1. Si₆Ta₂Ti (#21): vdW-DF2 density of states within about 0.2 eV of the Fermi level 0.239 states/eV per atom
2. Al₃Ni (111) surface (#221), 8.9 Å film: PBE (remark: doubtful) density of states within about 0.2 eV of the Fermi level 0.457 states/eV per atom
3. delta′-NbN (P63/mmc): AM05 density of states within about 0.2 eV of the Fermi level 0.204 states/eV per atom, mean Fermi velocity 4.755 10⁵ m/s
4. Ni2Si (Pnma), (100) surface, 4.9 Å film: PBE density of states within about 0.2 eV of the Fermi level 0.747 states/eV per atom
5. AuCd-type MoPt (001) surface, 9.8 Å film: PBE density of states within about 0.2 eV of the Fermi level 0.938 states/eV per atom
6. TiSi (titanium monosilicide) (#65), (010) facet, 4.1 Å film: LDA (VWN) density of states within about 0.2 eV of the Fermi level 0.539 states/eV per atom
7. AgCu2Sn (Ama2), (100) surface, 8.9 Å film: PBEsol+D3(BJ) density of states within about 0.2 eV of the Fermi level 0.276 states/eV per atom
8. CrSb₂Ti (10-10) surface (#164), 10.5 Å film: PW91 density of states within about 0.2 eV of the Fermi level 0.591 states/eV per atom, spin polarisation near the Fermi level -6.85 %, largest spin moment on one atom 3.064 μB
9. AsISn₂ (11-20) surface (#166), 8.5 Å film: LDA density of states within about 0.2 eV of the Fermi level 0.157 states/eV per atom
10. Al (aluminium) (#225), (111) facet, 11.7 Å film: PBE density of states within about 0.2 eV of the Fermi level 0.475 states/eV per atom
11. hcp palladium (#194): LDA density of states within about 0.2 eV of the Fermi level 2.294 states/eV per atom, mean Fermi velocity 2.365 10⁵ m/s
12. cubic zirconium(IV) carbide: LDA density of states within about 0.2 eV of the Fermi level 0.153 states/eV per atom, mean Fermi velocity 5.609 10⁵ m/s
13. marcasite-type copper diselenide (100) surface, 12.7 Å film: r2SCAN density of states within about 0.2 eV of the Fermi level 0.509 states/eV per atom
14. ordered NiGe₀.₅Si₀.₅, (100)-oriented slab, about 9 Å thick: LDA density of states within about 0.2 eV of the Fermi level 0.359 states/eV per atom
15. Co2Cu2Al (I4/mmm), (001) surface, 14.6 Å film: PBE density of states within about 0.2 eV of the Fermi level 1.112 states/eV per atom, spin polarisation near the Fermi level -65.06 %, largest spin moment on one atom 0.875 μB
16. Heusler MnNi₂Sn (#225): r2SCAN density of states within about 0.2 eV of the Fermi level 0.501 states/eV per atom, mean Fermi velocity 5.797 10⁵ m/s, spin polarisation near the Fermi level -22.09 %, largest spin moment on one atom 3.840 μB
17. Al₃Ir (11-20) surface (#194), 10.7 Å film: LDA density of states within about 0.2 eV of the Fermi level 0.225 states/eV per atom
18. Cl₃FeRb (10-10) surface (#194), 12.2 Å film: PBEsol density of states within about 0.2 eV of the Fermi level 0.607 states/eV per atom, spin polarisation near the Fermi level -100 %, largest spin moment on one atom 3.396 μB
19. ordered Ta₀.₅Nb₀.₅C (100) surface (#12), 11.1 Å film: r2SCAN density of states within about 0.2 eV of the Fermi level 0.272 states/eV per atom
20. CN₂Ti₃ (010) surface (#15), 9.0 Å film: PBEsol density of states within about 0.2 eV of the Fermi level 0.451 states/eV per atom
21. hcp elemental ruthenium (10-10) surface, 9.3 Å film: PBEsol density of states within about 0.2 eV of the Fermi level 1.223 states/eV per atom
22. 1T-titanium(IV) selenide: optB88-vdW density of states within about 0.2 eV of the Fermi level 0.275 states/eV per atom, mean Fermi velocity 3.421 10⁵ m/s
23. B11 AgZr (001) surface, 19.6 Å film: rev-vdW-DF2 density of states within about 0.2 eV of the Fermi level 0.923 states/eV per atom
24. NaAlGe (P4/nmm), (100) surface, 10.5 Å film: PBE+D3(BJ) density of states within about 0.2 eV of the Fermi level 0.184 states/eV per atom
25. S₃Se₃Sn₂Ta (#8): optB86b-vdW density of states within about 0.2 eV of the Fermi level 0.220 states/eV per atom
26. CoNi2Si6 (I4/mmm), (100) surface, 7.6 Å film: PBEsol density of states within about 0.2 eV of the Fermi level 0.271 states/eV per atom
27. PdPtSi₂ (100) surface (#31), 8.8 Å film: rev-vdW-DF2 density of states within about 0.2 eV of the Fermi level 0.399 states/eV per atom
28. InP (indium monophosphide), (110)-oriented slab, about 8 Å thick, with Al for the outermost In: PW91 density of states within about 0.2 eV of the Fermi level 0.287 states/eV per atom
29. B2 AuMg (110) surface (#221), 4.7 Å film: PBE density of states within about 0.2 eV of the Fermi level 0.489 states/eV per atom
30. CuO₄Sr₂ (001) surface (#139), 18.6 Å film: PBE (remark: doubtful) density of states within about 0.2 eV of the Fermi level 0.466 states/eV per atom
31. rutile vanadium(IV) oxide (100) surface, 4.5 Å film: r2SCAN density of states within about 0.2 eV of the Fermi level 0.334 states/eV per atom, spin polarisation near the Fermi level 100 %, largest spin moment on one atom 0.820 μB
32. C₂LiMo (#166): r2SCAN density of states within about 0.2 eV of the Fermi level 0.333 states/eV per atom, mean Fermi velocity 4.603 10⁵ m/s